First-principles data

When AlN (aluminum nitride) (space group P63mc, no. 186) (wurtzite-type, stretched along [2-1-10] with transverse and shear stresses relaxed to zero) is calculated with r2SCAN, the d(Al–N) of the most stretched bond at tensile strain ε = 0% is 1.887 angstrom, the d(Al–N) of the most stretched bond at tensile strain ε = 1% is 1.893 angstrom, the d(Al–N) of the most stretched bond at tensile strain ε = 2.5% is 1.901 angstrom, the d(Al–N) of the most stretched bond at tensile strain ε = 5% is 1.917 angstrom, the d(Al–N) of the most stretched bond at tensile strain ε = 7.5% is 1.933 angstrom and the d(Al–N) of the most stretched bond at tensile strain ε = 10% is 1.950 angstrom.